monoclinic NO2F [C2/c]
functional: r2SCAN+rVV10
formation enthalpy: -0.5 eV/atom

Zn2VO4 [Imma]
functional: Boltzmann equation in r2SCAN+U
remark: without scattering by spins
maximum-to-minimum directional phonon thermal conductivity ratio at 300 K from r²SCAN+U: 1.5
r2SCAN+U phonon thermal conductivity at 300 K in the direction of poorest heat conduction: 5.78 W/(m K)
average lattice thermal conductivity at 300 K from the Boltzmann transport equation with r2SCAN+U: 6.84 W/(m K)

Cs2Te [Pnma], (112) surface
functional: r2SCAN+rVV10
surface energy: 0.3 J m⁻²

HfTa2As [Cmcm], (010) surface
functional: DFT (r2SCAN)
WF: 3.3 eV

tetragonal AgSb2As [P4mm]
functional: DFT (r2SCAN)
density: 7.28 g cm⁻³
formation energy ΔEcp relative to the most competing phases: 129 meV atom⁻¹
cohesive energy Ec: 2.58 eV/atom
N(EF): 0.35 per eV per atom

tetragonal SrGa5Si(100) [P4/mmm]
functional: DFT (r2SCAN)
surface energy: 0.3 J m⁻²

rhombohedral Ge4SiTe5 [R3m], temperature: 600, bands: hse06, carriers: electrons, doping: 19
functional: phonons at Γ and the response to a field (r2SCAN+rVV10)
static dielectric constant used in AMSET: 95.9
effective energy of the polar optical phonons: 21 meV

trigonal Na12Sr2Ca(CN2)9 [P-3m1]
functional: DFT (r2SCAN)
ion-clamped dielectric constant: 2.86
wavenumber of the softest optical phonon: 84 cm⁻¹
highest zone-centre vibrational frequency including the LO shift: 2128 cm⁻¹
Pekar factor 1/ε∞ − 1/ε_0: 0.225